At the DFT (PBEsol) level, ordered Al0.25Ga0.75PS3Se in P1 shows a formation energy of -0.4 eV per atom. At the sX-LDA level, the Ca3STe2 (10-10) surface in P63/mmc (11.0 Å thick) (remark: doubtful: the cells may differ in a second way, such as a distortion that only some of them made, so their differences needn't come from the stated change) shows an electron affinity of 3.8 eV. At the PET-OMat-S (machine-learned potential) level, Ti4Fe in I4/m shows a volume of 15 Å³ per atom. At the DFT-LDA level, ordered Hf0.4Zr0.6Se1.4Te0.6 in Cm (remark: doubtful: it includes the strain energy of another functional's geometry) shows a formation energy of -1.2 eV per atom. At the r2SCAN meta-GGA level, a neutral Al-on-In antisite (site 2 of 6) in In3AlNP3 in Cm (48-atom cell) shows a mean outward shift of the defect site's first shell of neighbours of -0.144 Å and a largest shift of a host atom of 0.168 Å. At the r2SCAN meta-GGA level, Sb_Si (site 5 of 5) in Nb3Si5C8 in P3m1 (20% Sb-doped) shows a mean distance from the doped site to its 4 nearest neighbours of 2.444 Å and a change in volume per atom of 11.89 %. At the DFT-LDA level, the CuNiSbS3 (010) surface in P212121 (7.4 Å thick) shows an ionization energy of 5.3 eV. According to HSE06 hybrid DFT, a thin (100)-oriented layer of TaRu2Ge (approximately 8 Å thick, indexed in the unit cell of the ordered structure) has a density of states within about 0.2 eV of the Fermi level of 0.625 states/eV per atom.